Calculated properties

Calculations on ZnTe (F-43m) (on the r2SCAN+rVV10 structure) with r²SCAN with spin-orbit coupling (remark: by independent particles and with the shift to HSE06's gap, at long wavelengths) yield a refractive index (RI) of 2.73 and a birefringence δ of 0.000. In experiments on it, the refractive index is 2.71 (sphalerite, 298 K, average between LO phonon and gap (n infinity)).